Relaxed structures from a DFT study of CH2NC adsorbed on Al/Cu-terminated η2-CuAl(001) (axes b < c < a)

They can include metastable forms and reference structures, such as a clean host or a free molecule. Learned potentials proposed many of the starting structures, and made any amorphous part.

A slab (Al60C2Cu55H2N), relaxed in rev-vdW-DF2 with the first 80 atoms held:
120
Lattice="11.861 0 0 -5.7262 10.3872 0 0 0 27.5" pbc="T T F"
Al 3.222 1.439 6
Cu 5.719 1.651 6.026
Al -0.295 3.516 6
Cu 2.202 3.728 6.026
Al 8.048 5.594 6
Cu -1.315 5.806 6.026
Al 4.531 7.671 6
Cu 7.028 7.883 6.026
Al 1.013 9.749 6
Cu 3.511 9.961 6.026
Al 8.217 1.863 6.053
Al 4.699 3.94 6.053
Al 1.182 6.018 6.053
Al -2.335 8.095 6.053
Al 6.008 10.173 6.053
Cu 1.074 1.818 7.314
Cu 9.417 3.895 7.314
Cu 5.9 5.973 7.314
Cu 2.382 8.05 7.314
Cu -1.135 10.128 7.314
Cu 10.333 1.429 7.399
Cu 6.815 3.507 7.399
Cu 3.298 5.584 7.399
Cu -0.219 7.662 7.399
Cu -3.737 9.739 7.399
Al 5.745 1.694 8.638
Al 2.228 3.772 8.638
Al -1.29 5.849 8.638
Al 7.054 7.926 8.638
Al 3.536 10.004 8.638
Al 2.954 0.985 8.86
Al -0.563 3.063 8.86
Al 7.78 5.14 8.86
Al 4.263 7.217 8.86
Al 0.745 9.295 8.86
Al 0.163 0.276 9.083
Al 8.507 2.353 9.083
Al 4.989 4.431 9.083
Al 1.472 6.508 9.083
Al -2.046 8.586 9.083
Cu 7.436 0.541 10.321
Cu 3.919 2.618 10.321
Cu 0.401 4.696 10.321
Cu -3.116 6.773 10.321
Cu 5.227 8.851 10.321
Cu 4.834 0.152 10.406
Cu 1.317 2.229 10.406
Cu -2.201 4.307 10.406
Cu 6.143 6.384 10.406
Cu 2.625 8.462 10.406
Al 9.552 0.107 11.668
Cu 0.189 0.319 11.694
Al 2.686 0.531 11.72
Al 6.035 2.185 11.668
Cu 8.532 2.397 11.694
Al -0.832 2.608 11.72
Al 2.517 4.262 11.668
Cu 5.015 4.474 11.694
Al 7.512 4.686 11.72
Al -1 6.34 11.668
Cu 1.497 6.551 11.694
Al 3.995 6.763 11.72
Al -4.518 8.417 11.668
Cu -2.02 8.629 11.694
Al 0.477 8.841 11.72
Cu 7.404 0.486 12.982
Cu 3.886 2.564 12.982
Cu 0.369 4.641 12.982
Cu -3.148 6.718 12.982
Cu 5.195 8.796 12.982
Cu 4.802 0.097 13.067
Cu 1.284 2.175 13.067
Cu -2.233 4.252 13.067
Cu 6.111 6.33 13.067
Cu 2.593 8.407 13.067
Al 0.214 0.362 14.305
Al 8.557 2.44 14.305
Al 5.04 4.517 14.305
Al 1.523 6.595 14.305
Al -1.995 8.672 14.305
Al 5.791 1.779 14.514
Al 7.101 8.002 14.518
Al 3.573 10.067 14.526
Al 2.277 3.784 14.594
Al -1.3 5.894 14.584
Al -0.56 3.075 14.718
Al 0.77 9.341 14.727
Al 3.024 1.008 14.756
Al 7.781 5.215 14.767
Al 4.282 7.26 14.753
Cu 0.61 5.055 15.947
Cu -0.256 7.511 16.037
Cu 10.23 1.279 16.059
Cu 6.73 3.387 16.068
Cu 3.138 5.483 16.115
Cu -3.816 9.599 16.061
Cu 7.679 0.989 16.151
Cu 4.167 3.095 16.218
Cu -2.815 7.21 16.239
Cu 5.482 9.284 16.163
Al 0.59 1.002 17.11
Al 8.9 3.072 17.149
Al 5.406 5.166 17.108
Al -1.619 9.305 17.108
Cu -0.569 3.167 17.214
Cu 4.344 7.37 17.248
Cu 0.817 9.467 17.206
Cu 3.013 1.176 17.268
Al 5.497 1.321 17.287
Cu 7.925 5.302 17.295
Al 6.833 7.538 17.288
Al 3.262 9.564 17.253
Al 1.808 7.16 17.534
Al 2.079 3.454 17.582
Al -1.425 5.536 17.564
C 0.474 4.318 18.363
N 0.065 5.482 18.835
C 1.016 6.462 19.304
H 1.79 5.981 19.923
H 0.514 7.263 19.865

A slab (Al60C2Cu55H2N), relaxed in rev-vdW-DF2 with the first 80 atoms held:
120
Lattice="11.861 0 0 -5.7262 10.3872 0 0 0 27.5" pbc="T T F"
Al 3.222 1.439 6
Cu 5.719 1.651 6.026
Al -0.295 3.516 6
Cu 2.202 3.728 6.026
Al 8.048 5.594 6
Cu -1.315 5.806 6.026
Al 4.531 7.671 6
Cu 7.028 7.883 6.026
Al 1.013 9.749 6
Cu 3.511 9.961 6.026
Al 8.217 1.863 6.053
Al 4.699 3.94 6.053
Al 1.182 6.018 6.053
Al -2.335 8.095 6.053
Al 6.008 10.173 6.053
Cu 1.074 1.818 7.314
Cu 9.417 3.895 7.314
Cu 5.9 5.973 7.314
Cu 2.382 8.05 7.314
Cu -1.135 10.128 7.314
Cu 10.333 1.429 7.399
Cu 6.815 3.507 7.399
Cu 3.298 5.584 7.399
Cu -0.219 7.662 7.399
Cu -3.737 9.739 7.399
Al 5.745 1.694 8.638
Al 2.228 3.772 8.638
Al -1.29 5.849 8.638
Al 7.054 7.926 8.638
Al 3.536 10.004 8.638
Al 2.954 0.985 8.86
Al -0.563 3.063 8.86
Al 7.78 5.14 8.86
Al 4.263 7.217 8.86
Al 0.745 9.295 8.86
Al 0.163 0.276 9.083
Al 8.507 2.353 9.083
Al 4.989 4.431 9.083
Al 1.472 6.508 9.083
Al -2.046 8.586 9.083
Cu 7.436 0.541 10.321
Cu 3.919 2.618 10.321
Cu 0.401 4.696 10.321
Cu -3.116 6.773 10.321
Cu 5.227 8.851 10.321
Cu 4.834 0.152 10.406
Cu 1.317 2.229 10.406
Cu -2.201 4.307 10.406
Cu 6.143 6.384 10.406
Cu 2.625 8.462 10.406
Al 9.552 0.107 11.668
Cu 0.189 0.319 11.694
Al 2.686 0.531 11.72
Al 6.035 2.185 11.668
Cu 8.532 2.397 11.694
Al -0.832 2.608 11.72
Al 2.517 4.262 11.668
Cu 5.015 4.474 11.694
Al 7.512 4.686 11.72
Al -1 6.34 11.668
Cu 1.497 6.551 11.694
Al 3.995 6.763 11.72
Al -4.518 8.417 11.668
Cu -2.02 8.629 11.694
Al 0.477 8.841 11.72
Cu 7.404 0.486 12.982
Cu 3.886 2.564 12.982
Cu 0.369 4.641 12.982
Cu -3.148 6.718 12.982
Cu 5.195 8.796 12.982
Cu 4.802 0.097 13.067
Cu 1.284 2.175 13.067
Cu -2.233 4.252 13.067
Cu 6.111 6.33 13.067
Cu 2.593 8.407 13.067
Al 0.214 0.362 14.305
Al 8.557 2.44 14.305
Al 5.04 4.517 14.305
Al 1.523 6.595 14.305
Al -1.995 8.672 14.305
Al 5.784 1.76 14.525
Al 2.263 3.832 14.535
Al -1.256 5.92 14.526
Al 3.587 10.073 14.534
Al 7.078 7.969 14.586
Al 2.983 1.027 14.744
Al -0.54 3.109 14.734
Al 7.83 5.164 14.73
Al 4.263 7.274 14.735
Al 0.775 9.348 14.755
Cu 10.284 1.285 16.078
Cu 6.735 3.362 16.057
Cu 3.216 5.443 16.069
Cu -0.307 7.532 16.062
Cu -3.85 9.629 16.084
Cu 7.704 0.973 16.17
Cu 4.183 3.075 16.181
Cu 0.657 5.147 16.161
Cu -2.884 7.224 16.175
Cu 5.513 9.27 16.176
Al 8.935 3.058 17.11
Al 5.442 5.185 17.109
Al 1.899 7.234 17.107
Al -1.636 9.314 17.098
Cu 3.045 1.154 17.231
Cu -0.484 3.248 17.222
Cu 7.882 5.279 17.216
Cu 4.357 7.378 17.219
Al 5.516 1.313 17.296
Al 1.969 3.359 17.281
Al -1.528 5.486 17.303
Cu 0.838 9.455 17.259
Al 3.332 9.621 17.307
Al 0.525 0.985 17.396
Al 6.874 7.556 17.558
C 0.459 0.114 19.237
C 7.083 8.056 19.59
N -5.074 9.414 19.642
H -3.757 7.865 19.954
H 6.362 7.464 20.172

A slab (Al60C2Cu55H2N), relaxed in rev-vdW-DF2 with the first 80 atoms held:
120
Lattice="11.861 0 0 -5.7262 10.3872 0 0 0 27.5" pbc="T T F"
Al 3.222 1.439 6
Cu 5.719 1.651 6.026
Al -0.295 3.516 6
Cu 2.202 3.728 6.026
Al 8.048 5.594 6
Cu -1.315 5.806 6.026
Al 4.531 7.671 6
Cu 7.028 7.883 6.026
Al 1.013 9.749 6
Cu 3.511 9.961 6.026
Al 8.217 1.863 6.053
Al 4.699 3.94 6.053
Al 1.182 6.018 6.053
Al -2.335 8.095 6.053
Al 6.008 10.173 6.053
Cu 1.074 1.818 7.314
Cu 9.417 3.895 7.314
Cu 5.9 5.973 7.314
Cu 2.382 8.05 7.314
Cu -1.135 10.128 7.314
Cu 10.333 1.429 7.399
Cu 6.815 3.507 7.399
Cu 3.298 5.584 7.399
Cu -0.219 7.662 7.399
Cu -3.737 9.739 7.399
Al 5.745 1.694 8.638
Al 2.228 3.772 8.638
Al -1.29 5.849 8.638
Al 7.054 7.926 8.638
Al 3.536 10.004 8.638
Al 2.954 0.985 8.86
Al -0.563 3.063 8.86
Al 7.78 5.14 8.86
Al 4.263 7.217 8.86
Al 0.745 9.295 8.86
Al 0.163 0.276 9.083
Al 8.507 2.353 9.083
Al 4.989 4.431 9.083
Al 1.472 6.508 9.083
Al -2.046 8.586 9.083
Cu 7.436 0.541 10.321
Cu 3.919 2.618 10.321
Cu 0.401 4.696 10.321
Cu -3.116 6.773 10.321
Cu 5.227 8.851 10.321
Cu 4.834 0.152 10.406
Cu 1.317 2.229 10.406
Cu -2.201 4.307 10.406
Cu 6.143 6.384 10.406
Cu 2.625 8.462 10.406
Al 9.552 0.107 11.668
Cu 0.189 0.319 11.694
Al 2.686 0.531 11.72
Al 6.035 2.185 11.668
Cu 8.532 2.397 11.694
Al -0.832 2.608 11.72
Al 2.517 4.262 11.668
Cu 5.015 4.474 11.694
Al 7.512 4.686 11.72
Al -1 6.34 11.668
Cu 1.497 6.551 11.694
Al 3.995 6.763 11.72
Al -4.518 8.417 11.668
Cu -2.02 8.629 11.694
Al 0.477 8.841 11.72
Cu 7.404 0.486 12.982
Cu 3.886 2.564 12.982
Cu 0.369 4.641 12.982
Cu -3.148 6.718 12.982
Cu 5.195 8.796 12.982
Cu 4.802 0.097 13.067
Cu 1.284 2.175 13.067
Cu -2.233 4.252 13.067
Cu 6.111 6.33 13.067
Cu 2.593 8.407 13.067
Al 0.214 0.362 14.305
Al 8.557 2.44 14.305
Al 5.04 4.517 14.305
Al 1.523 6.595 14.305
Al -1.995 8.672 14.305
Al 2.279 3.842 14.518
Al 3.565 10.092 14.509
Al 5.79 1.771 14.551
Al -1.251 5.849 14.588
Al 7.05 7.975 14.554
Al -0.507 3.075 14.735
Al 4.237 7.274 14.731
Al 0.777 9.35 14.749
Al 2.995 1.047 14.758
Al 7.79 5.172 14.786
Cu -2.89 7.14 15.956
Cu -0.328 7.542 16.004
Cu -3.788 9.594 16.012
Cu 10.229 1.294 16.068
Cu 6.755 3.381 16.118
Cu 0.669 5.106 16.15
Cu 3.233 5.428 16.068
Cu 5.442 9.306 16.13
Cu 7.669 0.975 16.194
Cu 4.19 3.034 16.213
Al 0.579 0.942 17.111
Al 8.967 3.116 17.148
Al 5.46 5.198 17.116
Al 1.858 7.198 17.093
Cu -0.445 3.184 17.23
Cu 4.328 7.374 17.242
Cu 3.035 1.057 17.281
Al 5.468 1.223 17.299
Al 2.002 3.352 17.295
Cu 0.762 9.404 17.261
Al 3.264 9.603 17.287
Cu 7.965 5.338 17.39
Al 6.738 7.716 17.421
Al -1.784 9.064 17.522
Al -1.335 5.49 17.603
C -3.5 7.113 18.267
N -2.386 7.635 18.779
C -1.385 6.678 19.251
H -0.457 7.189 19.547
H -1.791 6.112 20.105

A slab (Al60C2Cu55H2N), relaxed in rev-vdW-DF2 with the first 80 atoms held:
120
Lattice="11.861 0 0 -5.7262 10.3872 0 0 0 27.5" pbc="T T F"
Al 3.222 1.439 6
Cu 5.719 1.651 6.026
Al -0.295 3.516 6
Cu 2.202 3.728 6.026
Al 8.048 5.594 6
Cu -1.315 5.806 6.026
Al 4.531 7.671 6
Cu 7.028 7.883 6.026
Al 1.013 9.749 6
Cu 3.511 9.961 6.026
Al 8.217 1.863 6.053
Al 4.699 3.94 6.053
Al 1.182 6.018 6.053
Al -2.335 8.095 6.053
Al 6.008 10.173 6.053
Cu 1.074 1.818 7.314
Cu 9.417 3.895 7.314
Cu 5.9 5.973 7.314
Cu 2.382 8.05 7.314
Cu -1.135 10.128 7.314
Cu 10.333 1.429 7.399
Cu 6.815 3.507 7.399
Cu 3.298 5.584 7.399
Cu -0.219 7.662 7.399
Cu -3.737 9.739 7.399
Al 5.745 1.694 8.638
Al 2.228 3.772 8.638
Al -1.29 5.849 8.638
Al 7.054 7.926 8.638
Al 3.536 10.004 8.638
Al 2.954 0.985 8.86
Al -0.563 3.063 8.86
Al 7.78 5.14 8.86
Al 4.263 7.217 8.86
Al 0.745 9.295 8.86
Al 0.163 0.276 9.083
Al 8.507 2.353 9.083
Al 4.989 4.431 9.083
Al 1.472 6.508 9.083
Al -2.046 8.586 9.083
Cu 7.436 0.541 10.321
Cu 3.919 2.618 10.321
Cu 0.401 4.696 10.321
Cu -3.116 6.773 10.321
Cu 5.227 8.851 10.321
Cu 4.834 0.152 10.406
Cu 1.317 2.229 10.406
Cu -2.201 4.307 10.406
Cu 6.143 6.384 10.406
Cu 2.625 8.462 10.406
Al 9.552 0.107 11.668
Cu 0.189 0.319 11.694
Al 2.686 0.531 11.72
Al 6.035 2.185 11.668
Cu 8.532 2.397 11.694
Al -0.832 2.608 11.72
Al 2.517 4.262 11.668
Cu 5.015 4.474 11.694
Al 7.512 4.686 11.72
Al -1 6.34 11.668
Cu 1.497 6.551 11.694
Al 3.995 6.763 11.72
Al -4.518 8.417 11.668
Cu -2.02 8.629 11.694
Al 0.477 8.841 11.72
Cu 7.404 0.486 12.982
Cu 3.886 2.564 12.982
Cu 0.369 4.641 12.982
Cu -3.148 6.718 12.982
Cu 5.195 8.796 12.982
Cu 4.802 0.097 13.067
Cu 1.284 2.175 13.067
Cu -2.233 4.252 13.067
Cu 6.111 6.33 13.067
Cu 2.593 8.407 13.067
Al 0.214 0.362 14.305
Al 8.557 2.44 14.305
Al 5.04 4.517 14.305
Al 1.523 6.595 14.305
Al -1.995 8.672 14.305
Al 5.769 1.761 14.509
Al 2.276 3.842 14.522
Al -1.244 5.928 14.516
Al 7.116 7.999 14.501
Al 3.536 10.006 14.591
Al 2.967 1.033 14.74
Al 7.809 5.189 14.732
Al 4.315 7.226 14.743
Al 0.728 9.335 14.745
Al -0.518 3.156 14.809
Cu 10.282 1.302 15.92
Cu 6.699 3.371 16.029
Cu 7.676 0.926 16.067
Cu 3.189 5.452 16.079
Cu -0.286 7.499 16.092
Cu 5.459 9.258 16.056
Cu -3.818 9.595 16.061
Cu 4.155 3.054 16.174
Cu 0.636 5.075 16.228
Cu -2.85 7.192 16.173
Al 5.382 5.157 17.109
Al -1.613 9.282 17.123
Cu 3.069 1.107 17.235
Al -1.574 5.347 17.249
Cu 7.843 5.279 17.238
Al 1.91 7.247 17.155
Al 5.542 1.309 17.279
Al 8.705 2.978 17.333
Al 1.945 3.278 17.289
Cu 4.337 7.427 17.253
Al 6.809 7.545 17.251
Cu 0.882 9.463 17.267
Cu -0.503 3.079 17.414
Al 0.583 0.748 17.536
Al 3.379 9.774 17.582
C 9.98 1.849 18.23
N 10.089 0.633 18.769
C 11.419 0.256 19.233
H 5.716 9.596 19.566
H -0.132 0.923 20.053

A slab (Al60C2Cu55H2N), relaxed in rev-vdW-DF2 with the first 80 atoms held:
120
Lattice="11.861 0 0 -5.7262 10.3872 0 0 0 27.5" pbc="T T F"
Al 3.222 1.439 6
Cu 5.719 1.651 6.026
Al -0.295 3.516 6
Cu 2.202 3.728 6.026
Al 8.048 5.594 6
Cu -1.315 5.806 6.026
Al 4.531 7.671 6
Cu 7.028 7.883 6.026
Al 1.013 9.749 6
Cu 3.511 9.961 6.026
Al 8.217 1.863 6.053
Al 4.699 3.94 6.053
Al 1.182 6.018 6.053
Al -2.335 8.095 6.053
Al 6.008 10.173 6.053
Cu 1.074 1.818 7.314
Cu 9.417 3.895 7.314
Cu 5.9 5.973 7.314
Cu 2.382 8.05 7.314
Cu -1.135 10.128 7.314
Cu 10.333 1.429 7.399
Cu 6.815 3.507 7.399
Cu 3.298 5.584 7.399
Cu -0.219 7.662 7.399
Cu -3.737 9.739 7.399
Al 5.745 1.694 8.638
Al 2.228 3.772 8.638
Al -1.29 5.849 8.638
Al 7.054 7.926 8.638
Al 3.536 10.004 8.638
Al 2.954 0.985 8.86
Al -0.563 3.063 8.86
Al 7.78 5.14 8.86
Al 4.263 7.217 8.86
Al 0.745 9.295 8.86
Al 0.163 0.276 9.083
Al 8.507 2.353 9.083
Al 4.989 4.431 9.083
Al 1.472 6.508 9.083
Al -2.046 8.586 9.083
Cu 7.436 0.541 10.321
Cu 3.919 2.618 10.321
Cu 0.401 4.696 10.321
Cu -3.116 6.773 10.321
Cu 5.227 8.851 10.321
Cu 4.834 0.152 10.406
Cu 1.317 2.229 10.406
Cu -2.201 4.307 10.406
Cu 6.143 6.384 10.406
Cu 2.625 8.462 10.406
Al 9.552 0.107 11.668
Cu 0.189 0.319 11.694
Al 2.686 0.531 11.72
Al 6.035 2.185 11.668
Cu 8.532 2.397 11.694
Al -0.832 2.608 11.72
Al 2.517 4.262 11.668
Cu 5.015 4.474 11.694
Al 7.512 4.686 11.72
Al -1 6.34 11.668
Cu 1.497 6.551 11.694
Al 3.995 6.763 11.72
Al -4.518 8.417 11.668
Cu -2.02 8.629 11.694
Al 0.477 8.841 11.72
Cu 7.404 0.486 12.982
Cu 3.886 2.564 12.982
Cu 0.369 4.641 12.982
Cu -3.148 6.718 12.982
Cu 5.195 8.796 12.982
Cu 4.802 0.097 13.067
Cu 1.284 2.175 13.067
Cu -2.233 4.252 13.067
Cu 6.111 6.33 13.067
Cu 2.593 8.407 13.067
Al 0.214 0.362 14.305
Al 8.557 2.44 14.305
Al 5.04 4.517 14.305
Al 1.523 6.595 14.305
Al -1.995 8.672 14.305
Al 5.784 1.759 14.533
Al 2.263 3.853 14.536
Al 3.591 10.072 14.539
Al -1.255 5.886 14.569
Al 7.057 7.96 14.597
Al 7.789 5.151 14.672
Al 2.985 1.042 14.756
Al -0.506 3.101 14.756
Al 4.262 7.284 14.753
Al 0.781 9.348 14.753
Cu 10.259 1.309 16.075
Cu 6.736 3.363 16.058
Cu 3.228 5.455 16.077
Cu -2.867 7.204 16.09
Cu -0.288 7.528 16.057
Cu -3.81 9.61 16.06
Cu 7.714 0.99 16.184
Cu 4.185 3.078 16.188
Cu 0.651 5.17 16.233
Cu 5.53 9.295 16.23
Al 0.597 1.02 17.115
Al 8.957 3.125 17.114
Al 5.464 5.213 17.102
Cu 7.885 5.305 17.111
Al 1.917 7.24 17.126
Al -1.599 9.329 17.063
Cu 3.055 1.157 17.264
Al 5.532 1.324 17.31
Cu -0.471 3.26 17.271
Al 2.002 3.407 17.315
Cu 4.395 7.393 17.257
Cu 0.857 9.462 17.259
Al 3.336 9.627 17.318
Al -1.479 5.57 17.51
Al 6.933 7.634 17.59
C -2.059 6.598 19.188
N -2.938 7.271 19.605
C -4.18 7.923 19.552
H -4.062 8.994 19.778
H 6.99 7.475 20.283
